Simulation summary

With PET-OMat-S (machine-learned potential), we obtain for Fe3Se4 (No. 176) a lowest q = 0 optical phonon frequency ν_opt (minus sign if imaginary) of 68.44 cm⁻¹. Calculations on NiPt2Zr (No. 139) with PET-OMat-S (machine-learned potential) yield a lowest q = 0 optical phonon frequency ν_opt (minus sign if imaginary) of 100.7 cm⁻¹. Calculations on AuAlB4 (No. 191) with MACE-MPA-0 (machine-learned potential) yield a lowest q = 0 optical phonon frequency ν_opt (minus sign if imaginary) of -134.2 cm⁻¹. Calculations on Al2GaC (No. 194) with MACE-MPA-0 (machine-learned potential) yield a lowest q = 0 optical phonon frequency ν_opt (minus sign if imaginary) of 44.91 cm⁻¹. With PET-OMat-S (machine-learned potential), we obtain for AuZnNi8Lu2 (No. 115) a lowest q = 0 optical phonon frequency ν_opt (minus sign if imaginary) of 74.59 cm⁻¹. With MACE-MPA-0 (machine-learned potential), we obtain for Bi3CoMn (No. 65) a lowest q = 0 optical phonon frequency ν_opt (minus sign if imaginary) of 34.03 cm⁻¹. Calculations on Mg3Y3ZnSi2 (P-62m) with DFT (PBEsol) yield a lowest q = 0 optical phonon frequency ν_opt (minus sign if imaginary) of 120.4 cm⁻¹. Calculations on SiNi3Ge2 (No. 156) with PET-OMat-S (machine-learned potential) yield a lowest q = 0 optical phonon frequency ν_opt (minus sign if imaginary) of 34.48 cm⁻¹. Calculations on BiZr (No. 198) with r2SCAN meta-GGA yield a lowest q = 0 optical phonon frequency ν_opt (minus sign if imaginary) of 72.80 cm⁻¹. With SevenNet-0 (machine-learned potential), we obtain for ZrSiC2 (R3m) a lowest q = 0 optical phonon frequency ν_opt (minus sign if imaginary) of 32.47 cm⁻¹. Calculations on Ga2PdMn (No. 123) with MACE-MPA-0 (machine-learned potential) (remark: not the ground state) yield a lowest q = 0 optical phonon frequency ν_opt (minus sign if imaginary) of 79.19 cm⁻¹. With SevenNet-0 (machine-learned potential), we obtain for Ti2V3Rh (R-3m) a lowest q = 0 optical phonon frequency ν_opt (minus sign if imaginary) of 52.97 cm⁻¹. With SevenNet-0 (machine-learned potential), we obtain for Nb2Au2SeS5 (No. 8) a lowest q = 0 optical phonon frequency ν_opt (minus sign if imaginary) of -37.88 cm⁻¹. With HSE06 hybrid DFT, we obtain for AuCo3Ca2 (No. 166) (remark: doubtful) a lowest q = 0 optical phonon frequency ν_opt (minus sign if imaginary) of 97.98 cm⁻¹. Calculations on V2Ti4Ge5 (No. 72) with PET-OMat-S (machine-learned potential) yield a lowest q = 0 optical phonon frequency ν_opt (minus sign if imaginary) of 103.0 cm⁻¹. With DFT-LDA, we obtain for PtSeO4 (No. 63) a lowest q = 0 optical phonon frequency ν_opt (minus sign if imaginary) of 73.66 cm⁻¹.